First-principles data

the t-tellurium (0001) surface (6.0 Å slab) was studied in PBE, where its electron affinity equals 5.11 eV. As measured, Te (P3121) has an electron affinity of 4.6 eV.